DFT results

monoclinic In2Ga3AlP4Sb2 [Cm] by hybrid DFT (HSE06) (remark: doubtful: it includes the strain energy of another functional's geometry) → excess enthalpy over a mechanical mixture of Cm In5AlP4Sb2 and Cm Ga5AlP4Sb2 11.52 meV per atom